## SnS-type monolayer of Si2SeTe (Si and Se above, Si and Te below), single-domain polarization reversal in a frozen cell, reaction coordinate s = path length in all-atom coordinates
r²SCAN+rVV10 results
remark: not checked against measurements; the gap closes away from the polar form, so it's sensitive to the k-mesh
E(s = 1.14 Å) − E(s = 0): 165.9 meV per 4-atom cell
E(s = 1.29 Å) − E(s = 0): 54.4 meV per 4-atom cell
E(s = 1.47 Å) − E(s = 0): 0.0 meV per 4-atom cell